First-principles data

decomposition RhF₂* → RhF* + F* over MnP-structured RhSi (011), Si termination, axes b < a < c | harmonic transition-state theory on RPBE//rev-vdW-DF2 (remark: a bond is so stretched that an adsorbate may be little more than its pieces; the barrier may be too low, as DFT didn't follow the whole path; no saddle, as the path falls straight to the products; a reactant or product has no intact minimum) | log10 of the reverse reaction rate per site in s⁻¹ at unit coverages and 300 °C -1.0
the reaction HCl* → Cl* + H* on Ni/Si-terminated NiSi(010) (axes b < a < c) | RPBE//rev-vdW-DF2 | Ea,app (from the gas-phase reactant) 0.31 eV
gaseous SnH3(SH)⁻, doublet, anion of: trihydrido(sulfanyl)tin | ωB97X-D3(BJ) | vibrational zero-point energy 0.706 eV | harmonic wavenumber of the lowest-frequency vibration 138 cm⁻¹ | harmonic wavenumber of the highest-frequency mode 2753 cm⁻¹
MoP [P-6m2], free-standing 1.12 nm thick (10-10) film, 8 atomic layers, unlike faces with the top one P-terminated, with 9.7 F atoms/nm² adsorbed in an ordered layer on the top face, 300 K, current along [0001] | PBEsol + non-self-consistent spin-orbit coupling on rescaled r²SCAN geometries (remark: not checked against measurements) | ballistic conductance per unit width at E − EF = -0.2 eV 10.2 G₀/nm | ballistic conductance per unit width at E − EF = -0.1 eV 8.24 G₀/nm | ballistic conductance per unit width at E − EF = +0.1 eV 7.80 G₀/nm | ballistic conductance per unit width at E − EF = +0.2 eV 8.12 G₀/nm
the gas-phase dissociative electron attachment e⁻ + RuI4 → RuI3⁻ + I | r²SCAN-D4//ωB97X-D3(BJ) (remark: not checked against measurements) | thermochemical threshold Eth(0 K) -1.59 eV
superlattice of alternating rutile TiO₂ and HfO₂ layers in the (001) orientation, 1 and 3 cation planes in turn, stress-free, space group Cmmm | HSE06 on r²SCAN+rVV10 geometries (remark: not checked against measurements) | calculated energy gap 4.29 eV
asymmetric 51.7° grain boundary (6 -8 5)/(2 0 -1) (Σ25) in L12 Al3Sc | LAK + Landauer transport (remark: the same calculation in r2SCAN missed its lab check on pure metals' clean boundaries) | area-specific resistance 2.07 fΩ m² | average reflection probability R for electrons incident from the (6 -8 5) grain 53.0 % | average reflection probability R for electrons incident from the (2 0 -1) grain 54.8 % | Landauer conductance per unit cross-sectional area 0.2601 ×10¹⁵ S/m²
gas-phase abstraction Pt(CH3)2(cod) + CH3 → Pt(CH2)(CH3)(cod) + CH4, cod: 1,5-cyclooctadiene | ωB97M-V//ωB97X-D3(BJ) (remark: this method missed its lab check on transition metals' reaction enthalpies) | ΔH of reaction at 298 K -33.8 kJ mol⁻¹ | ΔG_rxn (100 °C, 1 bar) -33.3 kJ mol⁻¹ | ΔG_rxn (200 °C, 1 bar) -33.0 kJ mol⁻¹ | ΔG_rxn (300 °C, 1 bar) -32.7 kJ mol⁻¹ | ΔG_rxn (400 °C, 1 bar) -32.3 kJ mol⁻¹
the gas-phase abstraction Al(CH3)3 + Cl → Al(CH2)(CH3)2 + HCl | r²SCAN-D4 on a saddle from the learned potential OrbMol-v2 (remark: not checked against measurements; DFT didn't confirm this saddle) | relative electronic energy of the doublet TS (separated reactants = 0) -63.6 kJ mol⁻¹
Al/F co-substituted tetragonal HfO₂ of space group P42/nmc, with Al on 3.12% of cation sites and F on 1.56% of anion sites, zero stress, one Hf₃₁AlO₆₃F special quasirandom structure (SQS) | DFT (PBEsol) (remark: not checked against measurements; the tetragonal cell is distorted, and is tetragonal only on average; the atoms moved further after the cell was relaxed, which leaves some stress) | smallest pseudocubic lattice constant 5.042 Å | pseudocubic lattice parameter bpc, with apc ≤ bpc ≤ cpc 5.042 Å | longest cell edge in the pseudocubic setting 5.173 Å
PF₃-covered Al-terminated RuAl(100), surface cell area 1.07 nm² | harmonic free energies on optB88-vdW//rev-vdW-DF2 (remark: not checked against measurements; rough, and ignores reactions; a lower bound, as no denser layer was counted) | equilibrium adlayer density at 200 °C in 10 Pa PF₃ 2.8 per nm² | equilibrium adlayer density at 300 °C in 10 Pa PF₃ 2.8 per nm²
monoclinic HfO₂ [#14], vacancy–Ti complex (V_O–Ti_Hf), charge -2, spin 1, on the O site with 4 Hf at a mean 2.20 Å, about C1 symmetry, nucleus: Hf with 6 O at 2.05 to 2.26 Å, 3.25 Å from the atom with the most spin | HSE06 hybrid DFT | atomic spin population (Voronoi partitioning) 0.031 electrons | atomic p spin population ρp (PAW sphere) 0.001 electrons | d contribution to the site's PAW-sphere spin magnetisation 0.017 electrons
reaction MoO2F2(g) + 2 NH3(g) → Mo(s) + N2(g) + 2 H2O(g) + 2 HF(g) | r²SCAN+rVV10//rev-vdW-DF2 (remark: this method missed its lab check, putting depositions too far uphill) | ΔE_rxn (electronic) 2.22 eV | free energy change of the reaction at 200 °C, 1 bar of each gas 0.86 eV | free energy change of the reaction at 300 °C, 1 bar of each gas 0.60 eV | free energy change of the reaction at 400 °C, 1 bar of each gas 0.33 eV
tetragonal (P42/nmc) HfO2 with Ce on 6.25% of the cation sites, clamped to the polar phase's (111) plane at -1% biaxial strain, in its own lowest orientation, one quasi-random Hf30Ce2O64 cell | r²SCAN+rVV10 (remark: this method missed its lab check; the tetragonal cell is distorted, and is tetragonal only on average) | relative energy with respect to the ferroelectric Pca2_1 film 60.5 meV per formula unit
V_O defect in a stack of m-HfO₂(010) sandwiched between TiN(001) electrodes, with added O at an areal density of 3.7 nm⁻², interface 1, 2.0 Å from the electrode's outermost plane, site bonded to 2 Hf and 1 Ti, 9.4×10¹³ /cm² | LAK (remark: one site in one model; only metastable here) | Bader charge transfer from defect to electrode, in electrons gained by the electrode 0.96
gas-phase ion-pair formation e⁻ + In(OMe)2 → In(OMe)⁺ + OCH3⁻ + e⁻ | CCSD(T)//ωB97X-D3(BJ) (remark: not checked against measurements) | thermochemical threshold Eth(0 K) 7.97 eV
the aqueous cleavage of the B-O bond of B(OH)2-OSi(OH)3 (a cluster model of borosilicate glass) by F⁻ with NH4⁺, 3 further explicit waters, etchant at 1 mol/L, its parts already together, associative path | ωB97M-V/SMD//B3LYP-D4 (remark: this method missed its lab check) | G(reactant complex) − G(separated reactants) at 25 °C 5.9 kJ mol⁻¹ | free energy of the B–F bond-forming transition state TS1 relative to the isolated reactants at 25 °C 33.6 kJ mol⁻¹ | Gibbs free energy of the intermediate (adduct) relative to the separated reactants at 25 °C -0.7 kJ mol⁻¹ | Gibbs energy at 25 °C of the second transition state, where the boron–oxygen bond breaks, referenced to infinitely separated reactants 57.3 kJ mol⁻¹ | ΔG of the product complex vs. separated reactants (25 °C) 6.5 kJ mol⁻¹
AlN(0001) with 0.75 ML NH₂ + 0.25 ML NH₃ on the surface Al atoms, reaction N-H* + Ru(PhEt)(Et-chd) → N-Ru(PhEt)(Et-chd·H)* (Ru(PhEt)(Et-chd) = (1-ethyl-1,4-cyclohexadiene)(ethylbenzene)ruthenium), in-plane cell area 1.00 nm², pressure of the gas 10 Pa | transition-state theory on ωB97M-V//r²SCAN+rVV10 (remark: r2SCAN+rVV10 missed its lab check on sticking probabilities; a lower path may exist; crowded by its periodic images; the polar slab has an unscreened field; with estimated vibrations) | log10 of the rate constant from the adsorbed state in s⁻¹ at 250 °C -19.3
thermal ALD of TiSi2 on Si-terminated C49-TiSi2(021) (axes a < c < b) from TiBr4, then Si3H8, doses: 10 Pa for 2 s then 100 Pa for 10 s, with 5 s purges | a mean-field microkinetic model on rev-vdW-DF2 (worse than guessing on published processes) (remark: this model missed its lab check; some by-products' volatility is assumed; no growth of TiSi2; that may be false, as this functional puts deposition too far uphill) | net per-cycle Si growth at 200 °C 0.034 atoms/nm² | net per-cycle Ti growth at 200 °C 0.017 atoms/nm²
rearranged form of amorphous SiO2 with OH, recoil ejection of H from the surface, primary knock-on atom H in the topmost position, 1 H–O bond to the slab, directed along the normal toward vacuum, 1.45 nm² cell, 0 K | RPBE on r²SCAN geometries (remark: not checked against measurements; a learned potential made the glass) | energy to remove a neutral H atom to infinity without relaxation 5.30 eV
wurtzite GaN co-doped with Zn (16.7% of cation sites) and Ti (16.7% of cation sites), zero stress, one Ga₃₂Zn₈Ti₈N₄₈ special quasirandom structure (SQS) | r²SCAN+rVV10 (remark: not checked against measurements) | squared thickness-mode coupling factor k_t² 2.5 %
GaP [F-43m], Ge on P's site at the perfect screw dislocation, Burgers vector 1/2⟨110⟩, line along ⟨110⟩, core structure: glide set, reconstructed with a double period, one defect per 15.4 Å of line | HSE06 on r²SCAN geometries (remark: not checked against measurements) | stable q (core site, EF − EV = Eg/2) -1 e | thermodynamically stable defect charge state in bulk, midgap Fermi level -1 e | +1/-1 charge-state transition energy at the dislocation core, referenced to the bulk valence band edge 0.73 eV | charge transition level ε(0/-1) in the bulk, relative to the VBM 0.22 eV
bare a-InGaZnO₄, Ru atom (bonded to 4 O, and to 2 O of the surface) of intact adsorbed RuO4, coverage 0.86 × 10¹⁴ cm⁻² | r²SCAN on r²SCAN+rVV10 geometries (remark: one small patch, and a learned potential made the glass) | Bader charge on Ru in the ground state 2.25 e
O at an interstitial site in a-In₂O₃, at a site where it rests at charge 0 as a peroxide ion, with O bonded to In at 2.17 Å, In at 2.46 Å, In at 2.46 Å, and O bonded to In at 2.12 Å, In at 2.22 Å, Fermi level at the conduction band minimum, against ½O2 | DD-PBE0 (remark: a learned potential made the glass; not checked against measurements, and a related check on crystals missed; one site in one model; includes a lasting rearrangement of the glass) | E_form, charge state 0 0.89 eV | E_form, charge state -2 -0.37 eV
H-terminated 4H-SiC(0001), reaction SiH4(g) + H* → SiH3* + H2(g) (exchange with a surface group; the molecule's Si atom gives one of its own H atoms to the leaving group, and takes the surface's) at a surface Si atom, 0.98 nm² surface cell | r²SCAN+rVV10 (remark: not checked against measurements) | pre-reaction adsorption energy, negative when bound -0.13 eV | net reaction energy including product desorption, from separated reactants to separated products 1.84 eV | reaction energy from separated reactants to adsorbed products, before desorption 1.81 eV | desorption energy E_des (gaseous product) 0.03 eV
Mg(C₇H₁₇N)(C₅H₅)₂ (solid, SMILES for C₇H₁₇N: CC(C)C(N)C(C)C), molecular solid crystallizing in C2/c, primitive cell containing 4 formula units | r²SCAN+rVV10//rev-vdW-DF2 (remark: the same calculation in rev-vdW-DF2 missed its lab check on differences between like compounds) | static sublimation energy without vibrational contributions 134.9 kJ mol⁻¹ | subl. enthalpy (298 K, ΔE_static − 2RT approximation) 129.9 kJ mol⁻¹
YIr3B2 [P6/mmm] | r2SCAN meta-GGA | cell parameter a 5.444 Å | unit-cell edge length c 3.126 Å
Si₀.₅Ge₀.₅(100)-2×1 surface with one hydrogen atom bonded to each end of every dimer, full inhibitor layer of (dimethylamino)trimethylsilane (bound by SiMe3(NMe2) + H* → SiC3H9* + C2H7N), 2.4 molecules per nm² in a 1.22 nm² surface cell | rev-vdW-DF2//r²SCAN+rVV10 (remark: r2SCAN+rVV10 missed its lab check on layers' densities and losses; this layer may not form) | reaction energy per molecule, averaged over the layer 0.01 eV | reaction energy for returning the most weakly bound molecule to the layer 0.25 eV
AsH₃ on the TiN(111) surface passivated by a complete layer of NH where the next N layer would be, molecular adsorbate, areal density 1.08 nm⁻² | vdW-DF2 (remark: not checked against measurements; an idealized termination) | E_ads (negative for stable adsorption) -0.22 eV
tetragonal (P42/nmc) Hf0.5Zr0.5O2 with Er on 18.8% of the cation sites and compensating vacancies on 4.69% of the O sites, stress-free, one quasi-random Hf13Zr13Er6O61 cell | DFT (PBEsol) (remark: not checked against measurements; the tetragonal cell is distorted, and is tetragonal only on average; nearer to cubic than to tetragonal) | smallest pseudocubic lattice constant 5.112 Å | pseudocubic lattice parameter bpc, with apc ≤ bpc ≤ cpc 5.121 Å | longest cell edge in the pseudocubic setting 5.122 Å
amorphous Si₃N₄ film surface with NH₂ and NH site densities of 4.3 and 4.3 nm⁻², respectively, reaction NH2* + PhSH → SPh* + NH3 (PhSH = benzenethiol), 1.16 nm² supercell | r²SCAN+rVV10 (remark: not checked against measurements; its edge-sharing tetrahedra may be unusually reactive; one patch of a glass that a learned potential made; the slab has a lower form) | ΔEr for forming the adsorbed products from the non-interacting reactants -0.33 eV | net reaction energy with reactants and products at infinite separation -0.15 eV | desorption energy E_des of the gas-phase product 0.18 eV
gas-phase reaction BaMe2 → BaMe + Me | ωB97M-V//PBE0-D3(BJ) (remark: not checked against measurements) | enthalpy of bond dissociation at 298 K 206.8 kJ mol⁻¹ | reaction Gibbs energy, ΔrG, at T = 298 K and p = 1 bar 173 kJ mol⁻¹ | reaction Gibbs energy, ΔrG, at T = 500 K and p = 1 bar 148 kJ mol⁻¹ | reaction Gibbs energy, ΔrG, at T = 700 K and p = 1 bar 123 kJ mol⁻¹